We ran B2GP-PLYP-D3(BJ)//ωB97X-D3(BJ) on ion-pair production in the gas phase (e + Si(O)HBr → SiOBr⁺ + H⁻ + e) (remark: not checked against measurements) and found that its reaction threshold energy from thermochemistry at 0 K is 11.89 eV.
We ran CCSD(T)//ωB97X-D3(BJ) on the gas-phase dissociative ionization e⁻ + Al(tBu) → Al⁺ + tBu + 2 e⁻ (remark: not checked against measurements) and found that its reaction threshold energy from thermochemistry at 0 K is 8.47 eV.
We ran r2SCAN-D4//ωB97X-D3(BJ) on the gas-phase dissociative ionization e⁻ + BI2 → BI⁺ + I + 2 e⁻ (remark: not checked against measurements) and found that its reaction threshold energy from thermochemistry at 0 K is 11.45 eV.
When the gas-phase dissociative ionization e⁻ + CH2FCH=CH2 → CH2FCHCH + H⁺ + 2 e⁻ (parent molecule: 3-fluoropropene) is calculated with CCSD(T)//ωB97X-D3(BJ), the reaction threshold energy from thermochemistry at 0 K is 18.34 eV.
We ran ωB97M-V//ωB97X-D3(BJ) on the gas-phase ion-pair formation e⁻ + Si(vinyl) → Si⁻ + C2H3⁺ + e⁻ (remark: not checked against measurements) and found that its reaction threshold energy from thermochemistry at 0 K is 10.69 eV.
When the gas-phase dissociative electron attachment e⁻ + GeMe3I → GeMe3⁻ + I is calculated with PBE0-D3(BJ)//ωB97X-D3(BJ) (remark: not checked against measurements), the reaction threshold energy from thermochemistry at 0 K is 2.10 eV.
We ran PBE0-D3(BJ)//ωB97X-D3(BJ) on the gas-phase dissociative electron attachment e⁻ + Mo(NtBu)2H → Mo(NtBu)2 + H⁻ (remark: not checked against measurements; a ground state's spin is unsure) and found that its reaction threshold energy from thermochemistry at 0 K is 2.43 eV.
We ran CCSD(T)//ωB97X-D3(BJ) on the gas-phase dissociative electron attachment e⁻ + SiMe(OMe)3 → Si(OMe)3 + CH3⁻ (remark: not checked against measurements) and found that its reaction threshold energy from thermochemistry at 0 K is 4.10 eV.
When the gas-phase dissociative ionization e⁻ + BH2(NEt2) → BH2⁺ + NEt2 + 2 e⁻ is calculated with PBE0-D3(BJ)//ωB97X-D3(BJ) (remark: not checked against measurements), the reaction threshold energy from thermochemistry at 0 K is 13.87 eV.
We ran B2GP-PLYP-D3(BJ)//ωB97X-D3(BJ) on the gas-phase dissociative electron attachment e⁻ + SiMe3(NHSiMe3) → SiMe3 + NHSiMe3⁻ (remark: not checked against measurements) and found that its reaction threshold energy from thermochemistry at 0 K is 3.18 eV.
We ran r2SCAN-D4//ωB97X-D3(BJ) on the gas-phase DEA channel ZrCl3(NCO) + e⁻ → ZrCl3 + NCO⁻ (remark: not checked against measurements) and found that its reaction threshold energy from thermochemistry at 0 K is 1.62 eV.
When the reaction CoCl(CO)(g) + e⁻ → CoCl⁺(g) + CO(g) + 2e⁻ is calculated with PBE0-D3(BJ)//ωB97X-D3(BJ) (remark: not checked against measurements), the reaction threshold energy from thermochemistry at 0 K is 10.54 eV.
When gas-phase dissociative attachment (e + Rh(O2CH)3 → O2CH + Rh(O2CH)2⁻) is calculated with PBE0-D3(BJ)//ωB97X-D3(BJ) (remark: not checked against measurements), the reaction threshold energy from thermochemistry at 0 K is 1.00 eV.
When the gas-phase dissociative electron attachment e⁻ + BMe(NMe2) → BMe + NMe2⁻ is calculated with r2SCAN-D4//ωB97X-D3(BJ) (remark: not checked against measurements), the reaction threshold energy from thermochemistry at 0 K is 3.93 eV.
When the gas-phase dissociative electron attachment e⁻ + HfCp2Cl2 → HfCp2Cl⁻ + Cl is calculated with ωB97M-V//ωB97X-D3(BJ) (remark: not checked against measurements), the reaction threshold energy from thermochemistry at 0 K is 4.28 eV.
We ran ωB97M-V//ωB97X-D3(BJ) on the gas-phase ion-pair formation e⁻ + Ru(Me-amd)2 → Ru(Me-amd)⁺ + Me-amd⁻ + e⁻ (Me-amd: N,N'-dimethylacetamidinato) (remark: not checked against measurements) and found that its reaction threshold energy from thermochemistry at 0 K is 8.49 eV.
We ran r2SCAN-D4//ωB97X-D3(BJ) on the gas-phase dissociative ionization e⁻ + Nb(NtBu)Cl → Nb(NtBu) + Cl⁺ + 2 e⁻ (remark: not checked against measurements) and found that its reaction threshold energy from thermochemistry at 0 K is 17.76 eV.
We ran B2GP-PLYP-D3(BJ)//ωB97X-D3(BJ) on the gas-phase dissociative electron attachment e⁻ + As(OEt)2 → As(OEt)⁻ + OEt (remark: not checked against measurements; a structure keeps a stray imaginary mode) and found that its reaction threshold energy from thermochemistry at 0 K is 2.23 eV.
When dissociative electron attachment to gas-phase CF3CH2CF3 yielding CF3CHCF3⁻ + H (parent molecule: 1,1,1,3,3,3-hexafluoropropane) is calculated with PBE0-D3(BJ)//ωB97X-D3(BJ) (remark: not checked against measurements), the reaction threshold energy from thermochemistry at 0 K is 1.86 eV.
When the SnI + H⁺ + 2e⁻ channel in the electron ionization of gas-phase SnHI is calculated with r2SCAN-D4//ωB97X-D3(BJ) (remark: not checked against measurements), the reaction threshold energy from thermochemistry at 0 K is 16.01 eV.
We ran PBE0-D3(BJ)//ωB97X-D3(BJ) on the gas-phase dissociative electron attachment e⁻ + iPrCpH → C8H11⁻ (SMILES C[C](C)C1=CC=CC1) + H (parent molecule: 1-isopropylcyclopentadiene) (remark: not checked against measurements) and found that its reaction threshold energy from thermochemistry at 0 K is 2.65 eV.
We ran ωB97M-V//ωB97X-D3(BJ) on the gas-phase dissociative ionization e⁻ + (SiMe2OMe)2O → CH3OSi(CH3)2OSi(CH3)2OCH2 + H⁺ + 2 e⁻ (parent molecule: 1,3-dimethoxytetramethyldisiloxane) (remark: not checked against measurements) and found that its reaction threshold energy from thermochemistry at 0 K is 17.50 eV.
When the gas-phase dissociative electron attachment e⁻ + GeMe(SiH3) → Ge(SiH3)⁻ + CH3 is calculated with PBE0-D3(BJ)//ωB97X-D3(BJ) (remark: not checked against measurements), the reaction threshold energy from thermochemistry at 0 K is 0.91 eV.
We ran ωB97M-V//ωB97X-D3(BJ) on the ionizing electron–InF2(NH2) collision producing InF2 + NH2⁺ + 2e in the gas phase (remark: not checked against measurements) and found that its reaction threshold energy from thermochemistry at 0 K is 14.01 eV.